Ruddlesden–Popper NaNdTiO4 (P4/nmm), zirconium on the neodymium site by r²SCAN with HSE06 band edges (remark: further charges may be stable; The perfect crystal gains by a distortion that a defect or a carrier set off in another calculation, so it is probably unstable at 0 K, and these numbers are for the undistorted form) => number of unpaired spins in the +1 charge state (4f electrons not counted) 0.00, number of unpaired spins in the 0 charge state (4f electrons not counted) 1
Sc6SiS5 (C2/m), (10-1) surface, ending in Sc6SiS5 over Sc6SiS5 by r²SCAN => directionally averaged tensile surface stress 1.7 N/m
HgZnSe2 (Pna2_1), promethium on the mercury site by r²SCAN+rVV10 with HSE06 band edges (remark: 4f levels left out) => (+/0) charge transition level above the VBM 1.06 eV, (+/0) charge transition level below the CBM 0.01 eV
wurtz-stannite Li2CdSiS4, sulfur monovacancy, at (0.22, 0.83, 0.88) on the 4b Wyckoff position by HSE06 (remark: further charges may be stable) => (2+/+) charge transition level above the VBM 1.69 eV, (2+/+) charge transition level below the CBM 2.17 eV, (+/0) charge transition level above the VBM 1.73 eV, (+/0) charge transition level below the CBM 2.14 eV, (0/-) charge transition level above the VBM 3.59 eV, (0/-) charge transition level below the CBM 0.28 eV
CaPtSi(100) slab (Pnma), terminated by a half-occupied layer of Ca, with a half-occupied layer of Ca and Si beneath by r²SCAN => surface energy 1.20 J/m²
FeVMoO7(100) slab (P-1), O-terminated, with O and Fe beneath by r²SCAN+U => site-projected magnetic moment of the outermost Fe atoms 3.77 Bohr magnetons
Li3TaO4(100) slab (P2/c), terminated by a half-occupied layer of Li, with 2 O beneath, from the bulk band edges by r²SCAN => conduction band minimum below the vacuum level 0.85 eV
BaAsSe3 (P2_1/c), bromine on the selenium site, Wyckoff 4e, x = 0.13, y = 0.19, z = 0.95 by r²SCAN+rVV10 with HSE06 band edges (remark: further charges may be stable) => ZPL position for electron capture by a center of charge +1 1.23 eV, lattice reorganization energy λ (e⁻ capture, initial q = +1) 0.66 eV, mean energy of the phonons coupled to electron capture by a center of charge +1 14 meV, S (Huang–Rhys, lower bound) for e⁻ capture at q = +1 47.4, classical ΔEb for nonradiative electron capture at charge +1 0.12 eV, PL peak position for radiative electron capture by the +1 charge state 0.57 eV
tetragonal YNbO4 (I4_1/a), holmium on the yttrium site, Δμ at the growth limit of lowest defect ΔHf by r²SCAN with HSE06 band edges (remark: further charges may be stable) => E_f(q = 0, EF = E_VBM) 0.14 eV
rock-salt LaP (Fm-3m), hafnium on the lanthanum site, Δμ at the growth limit of lowest defect ΔHf by r²SCAN+rVV10 with HSE06 band edges => E_f(q = +1, EF = E_VBM) 0.25 eV, E_f(q = 0, EF = E_VBM) 0.37 eV
WMoS4 (Cmm2), hydrogen interstitial defect, Δμ at the growth limit of lowest defect ΔHf by r²SCAN+rVV10 with HSE06 band edges => E_f(q = +1, EF = E_VBM) 1.36 eV, E_f(q = 0, EF = E_VBM) 2.27 eV, E_f(q = -1, EF = E_VBM) 3.43 eV
MgZrN2 (R-3m), N vacancy by r²SCAN with HSE06 band edges (remark: further charges may be stable) => (3+/2+) charge transition level above the VBM 0.88 eV, (3+/2+) charge transition level below the CBM 1.16 eV, (2+/+) charge transition level above the VBM 1.62 eV, (2+/+) charge transition level below the CBM 0.42 eV, (+/0) charge transition level below the CBM 0.00 eV
In6MoO12 (R-3), indium monovacancy by r²SCAN with HSE06 band edges (remark: further charges may be stable) => number of unpaired electrons per defect of charge +2 1, number of unpaired electrons per defect of charge -3 0.00
olivine-type MgAl2S4, beryllium on the aluminum site, Wyck. 4c, x/a = 0.41, y/b = 0.25, z/c = 0.91 by r²SCAN with HSE06 band edges => 300 K emission peak width (FWHM) for capture of a CBM electron by the 0 charge state 0.50 eV
sillenite-type Bi12GeO20(100) slab, terminated by a half-occupied layer of O, with 2 O beneath by r²SCAN => surface energy 0.70 J/m²
GaAlSb2 (I-42d), neutral Ga vacancy, Ga-rich by r²SCAN+rVV10 => formation energy without structural relaxation 3.17 eV